The (Mg_Ti–N_O) defect complex in anatase (titania) was studied in HSE06, where its (2+/0) CTL above the VBM equals 2.34 eV, its (2+/0) CTL below the CBM equals 1.31 eV, its (0/3-) CTL above the VBM equals 2.44 eV and its (0/3-) CTL below the CBM equals 1.21 eV.

A dilute Ca dopant in L10 MnPd (space group P4/mmm, #123) was studied in r2SCAN (remark: it replaces Mn), where its enthalpy of solution at saturation equals 1.14 eV and its volume change ΔV equals 11.0 Å³ per solute atom.

Within r2SCAN, the (101) face of stannite-type CFTSe (outermost layer Sn, subsurface Se, from the bulk band edges) is found to have an E_vac − E_VBM of 4.53 eV.

The Li_i defect in LiBeP (space group P4/nmm, #129) was studied in DD-RSH-CAM, where its (1+/0) CTL above the VBM equals 1.90 eV and its (1+/0) CTL below the CBM equals 0.02 eV.

A substitutionally disordered alloy of CdSi0.9Sn0.1As2 (space group I-42d, #122) was studied in r2SCAN+rVV10, where its mixing energy equals 3.7 meV/atom, its regular-solution coefficient of the mixing energy equals 0.165 eV per shared site, its density ρ equals 5.16 g/cm³ and its excess volume over the linear Vegard interpolation between end members equals 0.0 %.

The (Ga_As–In_Ga) defect complex in zinc blende gallium(III) arsenide (space group F-43m, #216) was studied in HSE06 (remark: shallow levels aren't counted), where its highest charge state in which the defect is stable equals 1 e and its lower limit of the stable charge-state range equals -2 e.

Within HSE06, the Ru_i defect in trigonal yttrium oxyfluoride is found to have a (4+/3+) CTL above the VBM of 0.15 eV, a (4+/3+) CTL below the CBM of 6.49 eV, a (3+/2+) CTL above the VBM of 1.95 eV, a (3+/2+) CTL below the CBM of 4.69 eV, a (2+/1+) CTL above the VBM of 3.99 eV and a (2+/1+) CTL below the CBM of 2.65 eV.

A neutral Cr vacancy in Cr2N (space group P-31m) (Cr-rich) was studied in r2SCAN, where its defect formation energy without geometry optimisation equals 1.26 eV and its total moment difference (final − initial) equals 3.1 μ_B.

The (011) face of nickel orthoborate kotoite (outermost layer O, subsurface NiO) was studied in r2SCAN+U, where its shift of the outer O atoms toward the vacuum, relative to the slab midplane equals -0.12 Å.

The O_As defect in zinc diarsenide (space group P2_1/c, #14) (atomic position 4e: 0.07, 0.74, 0.89) was studied in r2SCAN with HSE06 band edges, where its (1+/0) CTL above the VBM equals 0.04 eV, its (1+/0) CTL below the CBM equals 0.88 eV, its (0/1-) CTL above the VBM equals 0.35 eV and its (0/1-) CTL below the CBM equals 0.56 eV.

The (10-11) surface of GaAl3O6 (space group R-3) (ending in GaO over O, from the bulk band edges) was studied in HSE06, where its E_vac − E_CBM equals 1.06 eV.

Within r2SCAN+U, YMn2O5 (space group Pbam) is found to have an atomic volume of 11.0 Å³ per atom.

The Eu_Sr defect in Li2SrGeS4 (space group I-42m, #121) was studied in r2SCAN with HSE06 band edges, where its zero-phonon transition energy for electron capture by the q = +1 defect equals 2.48 eV, its relaxation energy for electron capture in charge state +1 equals 0.26 eV, its photoluminescence peak energy for radiative recombination of a conduction-band electron with the defect in charge state +1 equals 2.22 eV and its emission FWHM at 300 K for electron capture in charge state +1 equals 0.27 eV.

Within CCSD(T) embedded in RPA+, F migration by the vacancy mechanism in GaN (wurtzite, on N's site, paired with a vacancy of N, charge +3) (remark: The guest and the vacancy have formal charges of one sign, so they may repel, and be kept together only by the definition; this method missed its lab check) is found to have an E_mig (within the (0 0 1) plane) of 3.44 eV.

Within r2SCAN+U+rVV10, Cd3VCl8 (space group R-3m, #166) is found to have an exfoliation energy per unit area of 12.3 meV/Å^2, an exfoliation energy of 51 meV/atom, an ionization potential of the 2D sheet of 6.29 eV and an electron affinity of the monolayer of 3.50 eV.

The Vac_Cd defect in HgCd2Te2Se (space group Cmc2_1, #36) (under the most favorable growth conditions for the defect) was studied in r2SCAN+rVV10 with HSE06 band edges (remark: further charges may be stable), where its energy of formation for net charge +4 with the electron chemical potential at the VBM equals 1.84 eV, its energy of formation for net charge +3 with the electron chemical potential at the VBM equals 1.52 eV, its energy of formation for net charge +2 with the electron chemical potential at the VBM equals 1.24 eV, its energy of formation for net charge 0 with the electron chemical potential at the VBM equals 1.44 eV, its energy of formation for net charge -1 with the electron chemical potential at the VBM equals 2.10 eV and its energy of formation for net charge -2 with the electron chemical potential at the VBM equals 2.36 eV.

C on As's site in chalcopyrite CdSnAs2 (space group I-42d) was studied in HSE06, where its (0/1-) CTL above the VBM equals 0.02 eV and its (0/1-) CTL below the CBM equals 0.26 eV.

Within r2SCAN with HSE06 band edges, the Y_Sr defect in Sr2YAg5S6 (space group C2/m, #12) (remark: further charges may be stable) is found to have a (1+/0) CTL above the VBM of 2.26 eV and a (1+/0) CTL below the CBM of 0.03 eV.

A substitutionally disordered alloy of Mn0.25V0.75B2 (space group P6/mmm, #191) was studied in r2SCAN, where its E_form equals -0.65 eV per atom.

Within r2SCAN, the (001) surface of TbIr2Si2 (space group I4/mmm) (ending in half a plane of Tb over Si) is found to have a surface formation energy of 1.74 J m-2.

Within r2SCAN, the (001) face of barium orthogermanate (space group P2_1/c, #14) (outermost layer Ba, subsurface O) is found to have a surface formation energy of 0.65 J m-2.

Within r2SCAN, a substitutionally disordered alloy of Ru0.033B0.967As (space group F-43m, #216) is found to have a mean nearest-neighbor B–As bond distance of 2.08 Å and a mean nearest-neighbor Ru–As bond distance of 2.30 Å.

The F_S defect in Cu2BeSiS4 (space group I-42m, #121) (under the most favorable growth conditions for the defect) was studied in r2SCAN with HSE06 band edges, where its energy of formation for net charge +1 with the electron chemical potential at the VBM equals 1.04 eV, its energy of formation for net charge -1 with the electron chemical potential at the VBM equals 3.11 eV, its energy of formation for net charge -2 with the electron chemical potential at the VBM equals 6.08 eV and its energy of formation for net charge -3 with the electron chemical potential at the VBM equals 8.93 eV.

Within r2SCAN, the (Mg_Hf–Zr_Hf) defect complex in hafnium dioxide (space group Pca2_1, #29) is found to have a metastable (0/1-) CTL above the VBM of 0.63 eV and a metastable (1-/2-) CTL above the VBM of 0.39 eV.